Calculated properties

Task: estimate the HSE06 ΔSCF on r2SCAN+rVV10 geometries result for a Cl atom (bonded to As of the surface) of reacted Cl2 (split into Cl (on In) and Cl (on As)) on clean In0.5Ga0.5As(110) surface (coverage 0.69 × 10¹⁴ cm⁻²) (remark: its lab check passed, but had no case like this; the alloy is an ordered stand-in; other products may be lower).
Answer: core-level Cl 2p3/2 binding energy (from the vacuum level of the adsorbate-free surface, calibrated to one measured line) 203.54 eV

Q: What does HSE06 ΔSCF on r2SCAN+rVV10 geometries give for a Cl atom (in Cl3Si; bonded to Si, and to Hf of the surface; Cl-Si 2.22 Å, Cl-surface Hf 2.67 Å) of the adsorbed product of the step SiCl3* → SiCl2* + Cl* (earlier: Si2Cl6 dissociates at its bond to SiCl3; SiCl3 = trichlorosilyl) on bare m-HfO2(-111) surface (coverage 0.76 × 10¹⁴ cm⁻²) (remark: its lab check passed, but had no case like this; the product may have lower forms)?
A: The core-level Cl 2p3/2 binding energy (from the vacuum level of the adsorbate-free surface, calibrated to one measured line) is 204.69 eV.